PET-MAD-S 1.6 (machine-learned potential) predicts that a neutral As vacancy (4-fold site) in Sr2Pd4PAs3 (P-4m2) (40-atom cell, from the pure elements) has a formation energy of 0.66 eV.
HISS predicts that the (110) surface plane of Zr3PtN (No. 63) (12.8 Å slab) has a theoretical band gap of 0.00 eV.